| formula | space group | system | functional | remark | result |
|---|---|---|---|---|---|
| Nb4FeP | P4/mcc | neutral P antisite on the Fe site (PFe), periodic cell with 24 atoms | PBEsol | - | N(E) within ~0.4 eV of E_F 0.886 states/eV per atom |
| Hf2TiS2Se4 | P-3m1 | neutral S vacancy defect (VS), periodic cell with 36 atoms | MVS | doubtful: the average over energy may be far from the value at the Fermi level itself, and can even change the other way | N(E) within ~0.4 eV of E_F 0.293 states/eV per atom |
| TaMoWAl | I4/mmm | - | HSE06 | - | N(E) within ~0.4 eV of E_F 0.620 states/eV per atom; highest phonon frequency at q = 0 for the cell used in the calculation 325.9 cm⁻¹; mixing energy relative to Ta2WAl and Mo2WAl in the P4/mmm structure 62.47 meV per atom |
| MoP2 | Cmc2_1 | As dopant on a P site (AsP) (5-fold site), 4.17% As doping | HSE06 | - | N(E) within ~0.4 eV of E_F 0.113 states/eV per atom |
| UIr2 | Fd-3m | - | SOGGA | - | N(E) within ~0.4 eV of E_F 1.730 states/eV per atom; spin polarization around the Fermi energy 32.23 %; largest on-site spin moment 1.054 μB |
| Ir3InAl2 | P4/mmm | neutral Ir antisite on the Al site (IrAl), periodic cell with 24 atoms | HSE06 | - | N(E) within ~0.4 eV of E_F 0.253 states/eV per atom |
| Zr3TaN2 | Cmcm | - | PBEsol | - | N(E) within ~0.4 eV of E_F 0.441 states/eV per atom |
| Hf3TaS2Se6 | P2/m | - | HSE06+D3(BJ) | - | N(E) within ~0.4 eV of E_F 0.227 states/eV per atom |
| Ba2Ag4BiAs3 | P-4m2 | - | HSEsol | doubtful | N(E) within ~0.4 eV of E_F 0.229 states/eV per atom |
| RhCo2Pt | P4/mmm | neutral interstitial H (H(i)), periodic cell with 32 atoms | r2SCAN+rVV10 | - | N(E) within ~0.4 eV of E_F 0.806 states/eV per atom; spin polarization around the Fermi energy -54.18 %; total magnetic moment per cell 43.59 μB; largest on-site spin moment 2.197 μB |
| Ag4CuIn3 | P3m1 | neutral Ag vacancy defect (VAg) (site 3 of 4), periodic cell with 32 atoms | HSE06 | - | N(E) within ~0.4 eV of E_F 0.256 states/eV per atom |
| Ti15PtC10 | R3m | - | OFR2 | - | N(E) within ~0.4 eV of E_F 0.544 states/eV per atom |
| MgAu5Ag2 | C2/m | neutral Ag-on-Mg antisite, 32-atom cell | SOGGA11 | - | N(E) within ~0.4 eV of E_F 0.288 states/eV per atom |
| Fe4Ni5PtCu2 | I4/mmm | - | r2SCAN | - | N(E) within ~0.4 eV of E_F 0.670 states/eV per atom; spin polarization around the Fermi energy -57.32 %; largest on-site spin moment 2.934 μB |
| SrNiCuGa | R3m | Ca dopant on a Sr site (CaSr), substituted fraction x = 1/8 | PBEsol | - | N(E) within ~0.4 eV of E_F 0.530 states/eV per atom |
| Mo5Ge3C | P6_3/mcm | - | TM | - | N(E) within ~0.4 eV of E_F 0.728 states/eV per atom |